Calculated properties

When an O atom (in C2H6InO3; bonded to O and In; accepting an H bond from O) of the adsorbed product of the step O-InMe2* + O3 → O-InMe(OOOMe)* (earlier: InMe3 binds at O-H and loses Me as CH4) on (101) surface of α-cristobalite SiO2 with a single-silanol density of 4.9 nm⁻² (θ = 0.61 nm⁻²) is calculated with HSE06 ΔSCF on r2SCAN+rVV10 geometries (remark: its lab check passed, but had no case like this; the product may have lower forms), the core-level O 1s binding energy (from the vacuum level of the adsorbate-free surface, calibrated to one measured line) is 537.99 eV and the core-level O 1s binding-energy shift (relative to the substrate's own line) is 0.04 eV.